compound & symmetry & case & theory & remark & result \\
\hline
MgPd14In & P4/mmm & neutral H interstitial, 32-atom cell, from the pure elements & DFT-PBEsol & - & defect formation enthalpy ΔH$_f$ -0.38 eV \\
Sr5N2S2 & C2/m & - & SG4 & - & average volume per atom 24.5 A^3/atom \\
(10$\bar{1}$1) Fe$_3$SnGe surface & R$\bar{3}$m, no. 166 & 12.7 Å slab & DFT-PBEsol & - & mean nearest-neighbor separation 2.462 Å; film thickness measured between the outermost atomic centers 11.70 Å; min. internuclear distance 2.360 Å \\
ordered Hf$_{0.375}$Ti$_{0.625}$Si & Pm, no. 6 & neutral Ti vacancy (VTi) (site 4 of 5), 32-atom simulation cell, with respect to the elemental phases & DFT-r2SCAN & - & defect formation enthalpy ΔH$_f$ 3.48 eV \\
La$_6$RuPt$_2$Pd & R3, no. 146 & - & r2SCAN+SOC & - & density of states within about 0.4 eV of the Fermi energy 0.779 states/eV per atom \\
Zr$_3$NbN$_3$ & Cmcm, no. 63 & - & DFT-HSE06 & - & calculated band gap 0.00 eV \\
La5LuO9 & P3m1 & neutral O vacancy (site 8 of 9), 45-atom cell & DFT-PBEsol & - & average outward displacement of the defect's nearest neighbors 0.063 Å; largest host-atom relaxation distance 0.142 Å \\
Sc$_2$AgAl$_2$ & P4/mbm, no. 127 & Cd replacing Ag (CdAg), sublattice concentration 1/6 & DFT-PBEsol & - & substitution energy E$_{sub}$ 0.04 eV \\
(1 0 0) ScSeS surface & P2$_1$, no. 4 & 7.4 Å slab & DFT-r2SCAN & doubtful: the cells may differ in a second way, such as a distortion that only some of them made, so their differences needn't come from the stated change & CBM depth below vacuum 3.67 eV \\
Al2NP & P3m1 & Se substituting for P (site 2 of 2), 1 in 8 & DFT-r2SCAN & doubtful & net spin magnetization integrated over the cell 0.332 μ_B; largest local spin magnetic moment μ$_{spin}$ 0.019 μ_B \\
Cs$_2$MgI$_4$ & I4/mmm, no. 139 & - & MS2 & - & harmonic mean of the directional hole effective masses 1.286 m0 \\
(0 1 0) CoPdNi$_3$ surface & Cm, no. 8 & 6.4 Å slab & DFT-PBEsol & - & density of states within about 0.2 eV of the Fermi energy 1.407 states/eV per atom; spin polarization near E$_F$ -75.94 %; largest local spin magnetic moment μ$_{spin}$ 2.025 μ_B \\
RbKMoCl$_4$Br$_2$ & C2, no. 5 & - & PET-OMat-S (machine-learned potential) & - & enthalpy of formation -1.49 eV/atom \\
InGa$_2$BAs$_4$ & R3m, no. 160 & - & HSE03 & - & density of states within about 0.2 eV of the Fermi energy 0.025 states/eV per atom \\
MnCu3Te4 & P-43m & - & DFT-HSE06 & - & magnetization M 0.32 Bohr magnetons per atom \\
MnCo$_5$ & P4/mmm, no. 123 & - & PBEsol+DMFT & - & largest paramagnetic-state d-shell local moment at long times 0.887 μ_B; largest unscreened (instantaneous) d-shell local moment 2.250 μ_B; effective mass enhancement 1.973 \\